Computed values

| Compound | Symmetry | Theory | Result |
|---|---|---|---|
| PuBrF | P4/nmm | r2SCAN+U | principal EFG component V_zz at the Br site -3.25 ×10²¹ V/m²; η of the EFG at Br 0.00; magnitude of C_Q(Br) 24.3 MHz; highest-frequency Br NQR line 12.1 MHz; principal EFG component V_zz at the F site -0.17 ×10²¹ V/m²; η of the EFG at F 0.00 |
| MgCu₂Au₈ | C2/m | r2SCAN | shear modulus G 28.2 GPa; Young's modulus 79.5 GPa; Poisson's ratio ν 0.41; D_calc 15.9 g/cc; bulk modulus under hydrostatic loading 143 GPa; A^U 1.4 |
| Na₂BaSnO₄ | I4̄2m | r2SCAN | ΔE_f -2.07 eV per atom |
| CsBaCrCl6 | P312 | r2SCAN+U+rVV10 | electron eff. mass (ab plane) 21 mₑ; conduction-band effective mass along c 10 mₑ |
| GeNb₂O₆ | R3m | r2SCAN | principal EFG component V_zz at the Nb site 10.5 ×10²¹ V/m²; η of the EFG at Nb 0.51; magnitude of C_Q(Nb) 80.9 MHz; highest-frequency Nb NQR line 13.2 MHz |
| Nb2PtSe6 | C2/m | HSE06 | largest unsigned sphere-projected magnetic moment among niobium sites 0.56 Bohr magnetons |
| ScZr₂Pd₂ | P4/mbm | r2SCAN | ħω_p (intraband, unscreened) 2.68 eV; lowest of the three principal unscreened plasma energies 2.53 eV; energy of the lowest plasmon mode 11.97 eV; plasmonic quality factor −ε_1/ε_2 at 633 nm 0.33; solar absorptance α_s (opaque) 40 %; luminous transmittance of a 10 nm thick film 30 % |
| Cs₂CdZnF₆ | Fm3̄m | r2SCAN | r²SCAN bandgap excluding SOC 4.26 eV |